NaV2Cl6 (C2/m) was studied in r²SCAN+U, where its Fermi-level density of states equals 0.31 per eV per atom. Within r²SCAN, ZrRh3Si2 (C2/m) is found to have a Fermi-level density of states of 0.48 per eV per atom. La2Ir5Ge4 (Fmmm) was studied in r²SCAN, where its Fermi-level density of states equals 0.43 per eV per atom. Within r²SCAN, Pd2InGa2 (P-3m1) is found to have a Fermi-level density of states of 0.28 per eV per atom. Within r²SCAN, ZrPtIn2 (Cmcm) is found to have a Fermi-level density of states of 0.33 per eV per atom. U2Co3Si (P63/mmc) was studied in r²SCAN, where its Fermi-level density of states equals 0.83 per eV per atom. HfZrCu (P4/mmm) was studied in r²SCAN, where its Fermi-level density of states equals 0.47 per eV per atom. Ti2Ta3Al3 (Pmmm) was studied in r²SCAN, where its Fermi-level density of states equals 0.72 per eV per atom. Within r²SCAN, Ru2ZnSb (Fm-3m) is found to have a Fermi-level density of states of 0.30 per eV per atom. Within r²SCAN, Ti3FeRu4 (P4/mmm) is found to have a Fermi-level density of states of 0.30 per eV per atom. Within r²SCAN, Ba2In4Ga3Al (P-4m2) is found to have a Fermi-level density of states of 0.23 per eV per atom. Co3Ir (Pm-3m) was studied in r²SCAN, where its Fermi-level density of states equals 0.80 per eV per atom. Ba3Zn3Si2 (Cmcm) was studied in r²SCAN, where its Fermi-level density of states equals 0.52 per eV per atom. BaCuZnGa (R3m) was studied in r²SCAN, where its Fermi-level density of states equals 0.53 per eV per atom. Pu3Br3F5 (P-62m) was studied in r²SCAN+U, where its Fermi-level density of states equals 0.89 per eV per atom. CoRuAs6 (C2/m) was studied in r²SCAN, where its Fermi-level density of states equals 0.43 per eV per atom.